r2SCAN run on Co2Ni3Cu2 (space group I4mm), (1 0 0) surface, 3.7-Å-thick slab finished: surface energy = 2.32 J/m²